First-principles data

At the perturbation theory (r2SCAN) level, sodium beryllium antimonide (NaBeSb) (P6₃/mmc) shows an ε_inf specified in the AMSET settings of 8.6. According to perturbation theory (r2SCAN), ZnGeAsP (Cc) (temperature: 300, bands: hse06, carriers: holes, doping: 19) has an ε_inf specified in the AMSET settings of 11.8. According to perturbation theory (r2SCAN), ZnCuAgSiTe₄ (I-4) has an ε_inf specified in the AMSET settings of 10.7. According to perturbation theory (r2SCAN), Na₃TeF (Pm-3m) (temperature: 900, bands: hse06, carriers: electrons, doping: 19) has an ε_inf specified in the AMSET settings of 3.7. At the perturbation theory (r2SCAN) level, InZnSbTe (R3m) shows an ε_inf specified in the AMSET settings of 10.7. At the perturbation theory (r2SCAN) level, sodium tin sulfide (Na₂SnS₃) (Cmc2₁) shows an ε_inf specified in the AMSET settings of 3.8. According to perturbation theory (r2SCAN), FeAsTe (P2₁/c) has an ε_inf specified in the AMSET settings of 21.1. According to perturbation theory (r2SCAN), magnesium zinc telluride (Mg₃ZnTe₄) (P-43m) (temperature: 900, bands: hse06, carriers: holes, doping: 19) has an ε_inf specified in the AMSET settings of 5.6. At the perturbation theory (r2SCAN) level, Ga₄GeSb₂Te (I-42m) (temperature: 600, bands: hse06, carriers: holes, doping: 19) shows an ε_inf specified in the AMSET settings of 14.5. At the perturbation theory (r2SCAN) level, Zn₅Se₄S (R3m) shows an ε_inf specified in the AMSET settings of 6.2. At the perturbation theory (r2SCAN) level, HgGa4As4Se (Imm2) (temperature: 600, bands: hse06, carriers: electrons, doping: 19) shows an ε_inf specified in the AMSET settings of 11.7. At the perturbation theory (r2SCAN) level, BaGe2 (Pnma) shows an ε_inf specified in the AMSET settings of 12.0. According to perturbation theory (r2SCAN), I-WCu₂Se₄ has an ε_inf specified in the AMSET settings of 7.3. According to perturbation theory (r2SCAN), Mg2ZnS3 (Cc) has an ε_inf specified in the AMSET settings of 4.2. At the perturbation theory (r2SCAN) level, CuPt-ordered AlGaAs₂ shows an ε_inf specified in the AMSET settings of 9.8. At the perturbation theory (r2SCAN) level, MgSb₂Te₄ (R-3m) shows an ε_inf specified in the AMSET settings of 20.0. At the perturbation theory (r2SCAN) level, Sn₂Be₂As₃P (C2) shows an ε_inf specified in the AMSET settings of 11.0. According to perturbation theory (r2SCAN), Ca₂P₂Se₆ (P2₁/c) has an ε_inf specified in the AMSET settings of 6.1. According to perturbation theory (r2SCAN), barium magnesium oxide (BaMg₂O₃) (Immm) has an ε_inf specified in the AMSET settings of 3.5. At the perturbation theory (r2SCAN) level, copper indium gallium telluride (Cu₂InGaTe₄) (I-4) shows an ε_inf specified in the AMSET settings of 11.8. At the perturbation theory (r2SCAN+U) level, scandium molybdenum oxide (Sc₂MoO₆) (P4₂/mnm) shows an ε_inf specified in the AMSET settings of 5.6. According to perturbation theory (r2SCAN), Pb₂P₂Se₆ (P2₁/c) has an ε_inf specified in the AMSET settings of 9.3. According to perturbation theory (r2SCAN), Mg2InSbN4 (Pmn21) has an ε_inf specified in the AMSET settings of 5.5. At the perturbation theory (r2SCAN) level, Ba3ThSe7 (Imm2) shows an ε_inf specified in the AMSET settings of 5.9.